First-principles data

Calculations on monoclinic CaGeTe2 [Pm, no. 6] with a photovoltaic cell's simulation (drift-diffusion, with HSE06's gap and AMSET on r²SCAN's bands) yield a monochromatic cell efficiency η at 638 nm of 33.42 %, a FF under 638 nm laser irradiation of 80 %, a short-circuit current density J_sc normalized to laser irradiance at 638 nm of 514 mA/W and an open-circuit photovoltage under laser excitation at 638 nm of 0.81 V.
With a photovoltaic cell's simulation (drift-diffusion, with HSE06's gap and AMSET on r²SCAN's bands), we obtain for antifluorite Mg2Ge [Fm-3m] a monochromatic cell efficiency η at 638 nm of 0.373 %, a FF under 638 nm laser irradiation of 32 %, a short-circuit current density J_sc normalized to laser irradiance at 638 nm of 281 mA/W and an open-circuit photovoltage under laser excitation at 638 nm of 0.04 V.
Calculations on monoclinic BaSiP2 [C2/c, no. 15] with a photovoltaic cell's simulation (drift-diffusion, with HSE06's gap and AMSET on r²SCAN's bands) yield a monochromatic cell efficiency η at 638 nm of 10.7 %, a FF under 638 nm laser irradiation of 53 %, a short-circuit current density J_sc normalized to laser irradiance at 638 nm of 242 mA/W and an open-circuit photovoltage under laser excitation at 638 nm of 0.84 V.
With a photovoltaic cell's simulation (drift-diffusion, with HSE06's gap and AMSET on r²SCAN's bands), we obtain for LaSb3Te6 [P21/m] a monochromatic cell efficiency η at 638 nm of 9.31 %, a FF under 638 nm laser irradiation of 62 %, a short-circuit current density J_sc normalized to laser irradiance at 638 nm of 514 mA/W and an open-circuit photovoltage under laser excitation at 638 nm of 0.29 V.
With a photovoltaic cell's simulation (drift-diffusion, with HSE06's gap and AMSET on r²SCAN's bands), we obtain for rhombohedral Ga3ScS6 [R3, no. 146] a monochromatic cell efficiency η at 638 nm of 0.00 %.
With a photovoltaic cell's simulation (drift-diffusion, with HSE06's gap and AMSET on r²SCAN's bands), we obtain for tetragonal palladium(II) selenide (PdSe) [P4_2/mbc, no. 135] a monochromatic cell efficiency η at 638 nm of 18.3 %, a FF under 638 nm laser irradiation of 73 %, a short-circuit current density J_sc normalized to laser irradiance at 638 nm of 515 mA/W and an open-circuit photovoltage under laser excitation at 638 nm of 0.49 V.
Calculations on stannite CdCu2SiTe4 [I-42m, no. 121] with a photovoltaic cell's simulation (drift-diffusion, with HSE06's gap and AMSET on r²SCAN's bands) yield a monochromatic cell efficiency η at 638 nm of 32.5 %, a FF under 638 nm laser irradiation of 81 %, a short-circuit current density J_sc normalized to laser irradiance at 638 nm of 499 mA/W and an open-circuit photovoltage under laser excitation at 638 nm of 0.81 V.
Calculations on triclinic ordered AuI1.5Br0.5 [P-1, no. 2] with a photovoltaic cell's simulation (drift-diffusion, with HSE06's gap and AMSET on r²SCAN's bands) yield a monochromatic cell efficiency η at 638 nm of 11.7 %, a FF under 638 nm laser irradiation of 66 %, a short-circuit current density J_sc normalized to laser irradiance at 638 nm of 513 mA/W and an open-circuit photovoltage under laser excitation at 638 nm of 0.35 V.
Calculations on trigonal Mg2BaP2 [P-3m1, no. 164] with a photovoltaic cell's simulation (drift-diffusion, with HSE06's gap and AMSET on r²SCAN's bands) yield a monochromatic cell efficiency η at 638 nm of 0.00 %.
Calculations on monoclinic InBi2Se4I [C2/m, no. 12] (light: 638, lifetime: 1, gap: HSE06, bands: semilocal, shift: -0.088) with a photovoltaic cell's simulation (drift-diffusion from r²SCAN+rVV10 and HSE06, with an input set by hand) (remark: with an input set by hand) yield a monochromatic cell efficiency η at 638 nm of 25.7 %, an open-circuit photovoltage under laser excitation at 638 nm of 0.76 V, a short-circuit current density J_sc normalized to laser irradiance at 638 nm of 465 mA/W and a FF under 638 nm laser irradiation of 73 %.